Calculated properties

At the rev-vdW-DF2 level, HCHO* → HCO* + H* on acac-precovered Ru(0001) (2.5 acac/nm²) (1.59 nm² cell, acac: acetylacetonate) (remark: not checked against measurements; an adsorbed state may be short-lived) shows a reaction energy relative to isolated adsorbed species, without coadsorbate interactions of -0.45 eV.
According to r2SCAN+rVV10, Na/Al co-substituted wurtzite ZnO with cation-site fractions of 25% Na and 25% Al (stress-free, one quasi-random Zn24Na12Al12O48 cell) has an ECN of O of 3.0 and an average bond distance of O to its bonded neighbors of 1.892 angstrom.
According to PBEsol ΔSCF on r2SCAN+rVV10 geometries, an F atom (bonded to Al of the surface; accepting an H bond from O; one of 2 alike) of reacted ClF3 (split into ClFO (with O from the slab, with no bond to the surface) and 2 × F (on Al)) on a-Al<sub>2</sub>O<sub>3</sub> with OH coverage of 7.2 nm⁻² (coverage 0.90 per nm²) (remark: not checked against measurements; one small patch, and a learned potential made the glass; the surface is metastable, as it has a lower form; other products may be lower) has a core-level F 1s binding-energy shift relative to F bonded to Cl in gaseous ClF<sub>3</sub>, a mean over 3 such atoms of -4.21 eV.
At the ωB97M-V//r2SCAN+rVV10 level, the reaction Zn* + 2 F* + iPrOH(g) → Zn vacancy + ZnF(OiPr)(g) + HF(g) at a top Zn atom (originally bonded to 5 F) on ZnF<sub>2</sub>(110) surface (1.65 nm² cell) (remark: r2SCAN+rVV10 missed its lab check on which materials etch) shows an overall reaction energy per removed atom of 4.17 eV.
At the PBE0-D3(BJ)//ωB97X-D3(BJ) level, the gas-phase dissociative ionization e⁻ + Sn(Me-amd)2 → Sn(Me-amd) + Me-amd⁺ (rearranged) + 2 e⁻ (Me-amd: N,N'-dimethylacetamidinato) (remark: not checked against measurements) shows an E<sub>th</sub> (thermochemical, 0 K) of 11.17 eV.
According to RPBE on r2SCAN geometries, Ca migration by the vacancy mechanism in NbAl3 (I4/mmm) (on Al's site, paired with a vacancy of Al) (remark: not checked against measurements; activation energies built on it missed their lab check) has a migration barrier within the (001) plane of 1.33 eV, an upper bound on the barrier to 3D long-range migration, E<sub>m</sub> of 1.93 eV and a highest saddle-point energy for solute jumps, relative to the most stable solute–vacancy pair of 1.33 eV.
At the transition-state theory on PBEsol level, a single V adatom on monolayer h-BN (remark: the same calculation in r2SCAN+rVV10 missed its lab check on barriers; the prefactor is assumed, and may be tenfold off) shows a rate constant k<sub>hop</sub>(25 °C) per path, easiest direction of 2.1e+08 s⁻¹, a rate constant k<sub>hop</sub>(100 °C) per path, easiest direction of 2.1e+09 s⁻¹, a rate constant k<sub>hop</sub>(250 °C) per path, easiest direction of 3.1e+10 s⁻¹ and a rate constant k<sub>hop</sub>(400 °C) per path, easiest direction of 1.5e+11 s⁻¹.
According to PBEsol ΔSCF on HSE06 geometries, a Hf atom (bonded to 6 O at 2.03 to 2.22 Å; 2.1 Å from the defect's centre; 6.4 Å into the orthorhombic Hf0.5Zr0.5O2 from the interface) at an O vacancy (charge 0; 5.9 Å into the orthorhombic Hf0.5Zr0.5O2 from the interface) in a stack of o-Hf<sub>0.5</sub>Zr<sub>0.5</sub>O<sub>2</sub>(100) on a-SiO<sub>2</sub> (remark: atoms' shifts narrowly missed their lab check; one small model of the interface; the alloy is an ordered stand-in; the frozen core made Hf's shifts 21% too large in test molecules) has a Hf 4f CLS vs. the same atom with the defect absent of -0.54 eV, a Hf 4f chemical shift due to initial-state effects, relative to the same atom in the defect-free system of -0.10 eV and a contribution of final-state screening to the hafnium 4f XPS shift compared with the same atom without the defect of -0.44 eV.
At the ωB97M-V/SMD//B3LYP-D4 level, the fourth transition state in the aqueous cleavage of the Si-O bond of SiF3-OSiH3 (a cluster model of SiO2) by water (helped by acetic acid) (3 further explicit waters, etchant at 1 mol/L, associative path; at this point: Si-O breaks) shows a Wiberg bond index (WBI) for the Si-O bond to the departing group of 0.04, an intrinsic atomic orbital (IAO) charge on the Si center of 2.02 e and an IAO charge q(O) of the leaving atom of -0.91 e.
At the RPBE on r2SCAN geometries level, Ni diffusion by exchange with a vacancy in MoP (P-6m2) (on Mo's site, paired with a vacancy of Mo) (remark: not checked against measurements) shows an E<sub>b</sub>(solute–vacancy), with E<sub>b</sub> > 0 for attraction of 0.12 eV.
According to DD-r2SCAN, F on O's site in ZrSiO4 (I41/amd) (net spin 0 μB at charge +1 and 1 μB at charge 0) (remark: one charge is never the lowest (negative U); such values missed their lab check) has a full width at half maximum of the emission band at 0 K for hole capture at charge 0 of 0.59 eV.
According to binary-encounter-Bethe (BEB) theory on G0W0 levels//ωB97X-D3(BJ), gaseous RhCp(PF3) (name: (cyclopentadienyl)(trifluorophosphine)rhodium) (remark: not checked against measurements; a ground state's spin is unsure) has an electron-impact ionization rate constant (Maxwellian EEDF, T<sub>e</sub> = 2 eV) of 1.4e-15 m³/s, an electron-impact ionization rate constant (Maxwellian EEDF, T<sub>e</sub> = 3 eV) of 8e-15 m³/s, an electron-impact ionization rate constant (Maxwellian EEDF, T<sub>e</sub> = 5 eV) of 4e-14 m³/s and an electron-impact ionization rate constant (Maxwellian EEDF, T<sub>e</sub> = 10 eV) of 1.8e-13 m³/s.
At the optB86b-vdW level, PtSe<sub>2</sub> under PtSSe (S-Pt-Se from the bottom), AbC BaC-stacked bilayer (sites lettered from the bottom, anions in capitals, strained to a common lattice) (remark: not checked against measurements) shows a vacuum-aligned VBM (upper-side vacuum) of -4.981 eV and a CBM vs. vacuum (top surface) of -4.429 eV.
According to HSE06 on r2SCAN geometries, a Ga atom (bonded to 4 O; 3.81 Å from the defect) at an O vacancy holding one H (charge -1; as H on metal; the missing O was bonded to 1 In and 3 Ga; nearest metals Ga at 1.4 Å, Ga at 2.0 Å, Ga at 2.3 Å, In at 3.1 Å and Ga at 3.3 Å) in amorphous In-Ga-O with In:Ga = 1:2 (remark: such values missed their lab check; a learned potential made the glass; metals trap two of the electrons, and in HSE06 such forms are almost never as stable as charge +1) has a quadrupole interaction constant C_Q of the ⁷¹Ga nucleus of 17.3 MHz.
At the r²SCAN level, a Zn atom (bonded to 4 O; 3.35 Å from the defect) at interstitial H (charge -1; as a hydroxyl; nearest metals Ga at 2.5 Å, Ga at 2.6 Å, Zn at 2.6 Å, Zn at 2.9 Å and Zn at 3.4 Å) in amorphous Ga-Zn-O with Ga:Zn = 1:1 (remark: such values missed their lab check; a learned potential made the glass; metals trap two of the electrons; includes a lasting rearrangement of the glass) shows a ⁶⁷Zn NQCC (C_Q) of -10.1 MHz and an EFG tensor asymmetry of 0.28.
According to r2SCAN+rVV10, a gain peak (mostly the antisymmetric C-H stretch of CH3 bonded to N) in the infrared difference spectrum (after less before, reacting groups only, field normal to the surface, 20 cm-1 line width) of the step Hf(NEtMe)4 → Hf(NEtMe)3* + NEtMe* on bare buckled-dimer Ge(100)-p(2×2) surface (1.3 nm² cell) (remark: the product may have lower forms) has a harmonic frequency ω of 3045 cm-1.